DFT results

r2SCAN+rVV10 run on CaThP2 (space group R-3m) finished: me* = 0.29 mₑ
r2SCAN+rVV10 run on cubic Fr1 Pa1 Te3 (space group Pm3̄m, No. 221) finished: me* = 7.80 mₑ
r2SCAN run on triclinic B10 O21 Pb6 (space group P1̄, No. 2) finished: me* = 1.50 mₑ
r2SCAN+rVV10 run on WSeS (space group P-3m1) finished: me* = 0.44 mₑ
r2SCAN run on orthorhombic Bi1 F5 Sr1 (space group Pbcm, No. 57) finished: me* = 0.88 mₑ
r2SCAN run on tetragonal Ba2 Cr1 O5 (space group I4mm, No. 107) finished: me* = 2.90 mₑ
r2SCAN run on monoclinic Hf1 N3 P1 (space group C2/c, No. 15) finished: me* = 0.91 mₑ
r2SCAN run on hexagonal BaCmSi₄N₇ (space group P6₃mc, No. 186) finished: me* = 0.50 mₑ
r2SCAN+rVV10 run on Sr4PbCl10 (space group I4/m) finished: me* = 1.80 mₑ
r2SCAN+rVV10 run on RbAgCl2 (space group Cmcm) finished: me* = 0.42 mₑ
r2SCAN+rVV10 run on orthorhombic Br3 Cs1 In2 (space group Pmc2₁, No. 26) finished: me* = 0.53 mₑ
r2SCAN+rVV10 run on monoclinic Nb2 Si1 Te4 (space group P2₁/c, No. 14) finished: me* = 0.45 mₑ
r2SCAN+rVV10 run on cubic Br12 Ca3 Cs4 Sr1 (space group Im3̄m, No. 229) finished: me* = 0.36 mₑ
r2SCAN run on rhombohedral As2 Ca1 Ga2 O7 (space group R32, No. 155) finished: me* = 1.60 mₑ
r2SCAN+U run on triclinic Bi11 Co2 O20 (space group P1, No. 1) finished: me* = 7.50 mₑ
r2SCAN run on TlIn2IO8 (space group Cmmm) finished: me* = 0.20 mₑ
r2SCAN run on cubic Cd1 Cs2 H6 Ni1 (space group Fm3̄m, No. 225) finished: me* = 0.67 mₑ
r2SCAN+rVV10 run on Rb3SbO4 (space group I-42m) finished: me* = 0.49 mₑ
r2SCAN run on CaTeO4 (space group P21/c) finished: me* = 0.53 mₑ
r2SCAN run on Th4NpS10 (space group I4/m) finished: me* = 35.00 mₑ
r2SCAN run on orthorhombic Ga1 S9 Sb1 Tb4 (space group Aea2, No. 41) finished: me* = 2.80 mₑ
r2SCAN+U+rVV10 run on monoclinic Ag1 Cl5 V1 (space group C2/c, No. 15) finished: me* = 5.30 mₑ
r2SCAN+rVV10 run on orthorhombic Ba1 Cu1 La1 Se1 Te2 (space group Cmcm, No. 63) finished: me* = 0.54 mₑ
r2SCAN+rVV10 run on triclinic C₁₄H₁₃F₃O₅ (space group P1̄, No. 2) finished: me* = 4.90 mₑ
r2SCAN+rVV10 run on PbPaCl6 (space group C2/m) finished: me* = 1.80 mₑ
r2SCAN+rVV10 run on monoclinic Cs1 H3 K1 Rb1 (space group P2₁/m, No. 11) finished: me* = 0.59 mₑ
r2SCAN run on tetragonal Mg1 Nb1 O6 V1 (space group P4₂nm, No. 102) finished: me* = 2.60 mₑ
r2SCAN+rVV10 run on C10H16ClCuN4S2 (space group C2/c) finished: me* = 2.50 mₑ
r2SCAN+rVV10 run on rhombohedral Na3 Np1 Te8 Y3 (space group R3̄m, No. 166) finished: me* = 3.70 mₑ
r2SCAN+rVV10 run on cubic silicon tetrafluoride (space group I4̄3m, No. 217) finished: me* = 0.64 mₑ
r2SCAN+rVV10 run on B3N3H12 (space group Pbcm) finished: me* = 1.50 mₑ
r2SCAN run on Mn2IrS4 (space group P4122) finished: me* = 1.90 mₑ